DFT results

Q: What does r²SCAN+U give for double perovskite La2MgGeO6?
A: The density is 6.66 g/cm3 and the formation energy ΔE_cp relative to the most competing phases is -22 meV per atom.

Q: What does r²SCAN+rVV10 give for Ga2SbO5 [Cmcm, No. 63]?
A: The density is 5.78 g/cm3, the formation energy ΔE_cp relative to the most competing phases is 208 meV per atom, the cohesive energy is 4.62 eV/atom and the density of states at the Fermi energy is 0.07 per eV per atom.

Q: What does r2SCAN meta-GGA give for Tb3Au3GeSb3 [R3c]?
A: The density is 10.47 g/cm3, the formation energy ΔE_cp relative to the most competing phases is 49 meV per atom and the density of states at the Fermi energy is 0.15 per eV per atom.

Task: estimate the r2SCAN meta-GGA result for Hf2Ti7N9 [P-31m, No. 162] (nonmagnetic calculation).
Answer: density 7.55 g/cm3, cohesive energy 6.83 eV/atom and density of states at the Fermi energy 0.362 per eV per atom

Q: What does r2SCAN meta-GGA give for Ru2NbO6 [Pmmn, No. 59]?
A: The density is 6.57 g/cm3, the formation energy ΔE_cp relative to the most competing phases is 41 meV per atom, the cohesive energy is 5.79 eV/atom and the density of states at the Fermi energy is 0.27 per eV per atom.

Q: What does r2SCAN meta-GGA give for Mn4Ni9Hg6 [P4/m, No. 83]?
A: The density is 11.71 g/cm3, the formation energy ΔE_cp relative to the most competing phases is 165 meV per atom, the cohesive energy is 3.02 eV/atom and the density of states at the Fermi energy is 0.39 per eV per atom.

Task: estimate the r²SCAN+U result for LiFeCrO4 [Pnma, No. 62].
Answer: density 4.04 g/cm3 and formation energy ΔE_cp relative to the most competing phases 134 meV per atom

Task: estimate the r2SCAN meta-GGA result for CsCl-type RuGa.
Answer: density 10.52 g/cm3, cohesive energy 4.89 eV/atom and density of states at the Fermi energy 0.877 per eV per atom

Task: estimate the r2SCAN meta-GGA result for Ni3ZnGaAl [Amm2, No. 38].
Answer: density 7.97 g/cm3, formation energy ΔE_cp relative to the most competing phases 12 meV per atom, cohesive energy 4.08 eV/atom and density of states at the Fermi energy 0.47 per eV per atom

Q: What does r²SCAN+D4 give for (C16H17ONTe)(C16H17O2N) [P1]?
A: The density is 1.51 g/cm3 and the formation energy ΔE_cp relative to the most competing phases is 199 meV per atom.

Q: What does r2SCAN meta-GGA give for YB3C3 [Cmme]?
A: The density is 3.53 g/cm3, the cohesive energy is 6.82 eV/atom and the density of states at the Fermi energy is 0.016 per eV per atom.

Q: What does r2SCAN meta-GGA give for NiIrO3 [R3c]?
A: The density is 9.75 g/cm3, the cohesive energy is 4.97 eV/atom and the density of states at the Fermi energy is 0.33 per eV per atom.

Q: What does r²SCAN+rVV10 give for Ba7AgGa5Se15 [P31c, No. 159]?
A: The density is 5.32 g/cm3, the formation energy ΔE_cp relative to the most competing phases is 0 meV per atom and the cohesive energy is 4.24 eV/atom.

Task: estimate the r2SCAN meta-GGA result for Ca2Ta2O7 [Fd-3m].
Answer: density 6.48 g/cm3, formation energy ΔE_cp relative to the most competing phases 15 meV per atom and cohesive energy 6.95 eV/atom

Q: What does r²SCANh give for Ca3Mg45N32 [R3]?
A: The density is 2.75 g/cm3.

Q: What does r2SCAN meta-GGA give for La4Co3Si3 [Amm2, No. 38]?
A: The density is 6.08 g/cm3, the formation energy ΔE_cp relative to the most competing phases is 54 meV per atom, the cohesive energy is 4.92 eV/atom and the density of states at the Fermi energy is 0.53 per eV per atom.

Task: estimate the r2SCAN meta-GGA result for bismuth orthosilicate [I-43d, No. 220].
Answer: density 6.74 g/cm3 and cohesive energy 5.19 eV/atom
As measured, Bi4Si3O12 (I-43d) has a density of 6.6 g/cm³ (eulytite).

Q: What does HSE06 hybrid DFT give for Ba4Zr3TiO12 [I4mm, No. 107]?
A: The density is 6.21 g/cm3 and the formation energy ΔE_cp relative to the most competing phases is 10 meV per atom.

Q: What does r2SCAN meta-GGA give for Sr6Mn2TiGe3O18 [P3m1, No. 156]?
A: The density is 5.92 g/cm3, the formation energy ΔE_cp relative to the most competing phases is 46 meV per atom and the cohesive energy is 5.49 eV/atom.

Q: What does r2SCAN meta-GGA give for Cu4WO5 [I4, No. 79]?
A: The density is 6.62 g/cm3, the formation energy ΔE_cp relative to the most competing phases is 42 meV per atom and the cohesive energy is 4.97 eV/atom.

Q: What does r2SCAN meta-GGA give for Lu2Hf3 [P21/m, No. 11]?
A: The density is 12.04 g/cm3, the formation energy ΔE_cp relative to the most competing phases is 51 meV per atom, the cohesive energy is 5.50 eV/atom and the density of states at the Fermi energy is 0.95 per eV per atom.

Q: What does r2SCAN meta-GGA give for CoPdGe2 [Pmc21, No. 26]?
A: The density is 8.88 g/cm3, the formation energy ΔE_cp relative to the most competing phases is 10 meV per atom, the cohesive energy is 4.40 eV/atom and the density of states at the Fermi energy is 0.15 per eV per atom.

Task: estimate the r2SCAN meta-GGA result for Ca2Hf2Al6C7 [P-3m1, No. 164].
Answer: density 4.98 g/cm3, cohesive energy 5.84 eV/atom and density of states at the Fermi energy 0.091 per eV per atom

Task: estimate the r2SCAN meta-GGA result for Lu3Bi5O12 [I-43m].
Answer: density 9.09 g/cm3, formation energy ΔE_cp relative to the most competing phases 6 meV per atom and cohesive energy 5.17 eV/atom